With r2SCAN on HSE06 geometries, we obtain for the complex formed by substitutional C on the B site and substitutional C on the N site in hexagonal boron nitride (at the measured lattice, charge -1, spin 1/2, about C2v symmetry, nucleus: B with 3 N at 1.44 to 1.45 Å, 2.49 Å from the atom with the most spin, mean of 2 alike) a ¹¹B nuclear quadrupole coupling eQV_zz/h of 3.45 MHz and a site spin magnetisation (Voronoi-cell integration) of 0.038 electrons.